DFT-HSE06 predicts that CrGaV2O8 [C2/m] has a length of lattice vector a of 8.243 Å, a length of lattice vector b of 5.543 Å, a unit-cell edge length c of 6.062 Å, a D_calc of 4.216 g/cm³, an average nearest-neighbour interatomic distance of 1.737 Å and a β (conventional cell) of 90.02 °.
DFT-PBEsol predicts that Ti6CN5 [R32] has a S-wave velocity of the polycrystalline material of 5.239 km/s and a Debye temperature derived from elastic moduli of 814.3 K.
optB86b-vdW predicts that Al2C [P-3m1] (in the Al2B lattice) has a DOS within ~0.2 eV of E_F of 0.394 states/eV per atom.
DFT (LDA) gives TiAgZnCd [P4mm] (in the TiAgZnIn lattice) a DOS within ~0.2 eV of E_F of 0.775 states/eV per atom and a mean Fermi speed of 3.831 10⁵ m/s.
WC gives CaHfPt2 [P4/mmm] a heat of formation of -0.99 eV/atom.
DFT-PBEsol predicts that Sc8In2AlGa [Imm2] has a compression modulus of 74 GPa.
PET-MAD-S 1.6 (machine-learned potential) predicts that Ta5W4 [P-3m1] has a compression modulus of 179 GPa.
DFT-HSE06 predicts that AgAl5 [P2/m] has a theoretical energy band gap of 0.00 eV.
DFT-PBEsol predicts that Ta4AuC2P [P-6m2] (remark: without LO-TO splitting) has a highest Γ-point phonon frequency of 665 1/cm.
DFT-PBEsol predicts that CaNi2B2 [C2/c] has a Debye temperature derived from elastic moduli of 544.6 K.
DFT-PBEsol gives GaAl2BN4 [I-4] (at 2 GPa) a frequency of the lowest Γ-point optical mode (negative values denote imaginary frequencies) of 283.9 1/cm, an average κ_L at 300 K of 74.46 W/(m K), a κ_lat ⊥ c at 300 K of 77.72 W/(m K), a c-axis phonon thermal conductivity κ_ph at T = 300 K of 67.93 W/(m K) and an average lattice thermal conductivity of the isotopically pure crystal at 300 K of 79.24 W/(m K).
DFT-PBEsol gives Cd8S3SeTe4 [P3m1] (remark: doubtful: the gap is so narrow that the bands may be crossed or inverted) a theoretical energy band gap of 0.04 eV.
HSE12 predicts that ZnTaVO6 [P1] has a theoretical energy band gap of 4.62 eV.
DFT-r2SCAN predicts that RhCu3 [I4/mmm] has an atomic volume of 12.1 Å3/atom.
PBEsol+D3 gives Mg3ZnSe3Te [Cm] a mixing energy relative to Zn4Se3Te and Mg4Se3Te in the Cm structure of 9.794 meV atom⁻¹.
DFT-PBEsol predicts that NiCN2 (nickel carbodiimide) [R-3m] (biaxially strained by -4.5% in the (0001) plane, cell otherwise fixed) (remark: doubtful: two programs disagree under PBEsol) has a largest atomic spin magnetic moment of 0.974 μB, a strain energy E_s of 31.77 meV atom⁻¹ and an average in-plane normal stress (+ tensile, − compressive) of -13.02 GPa.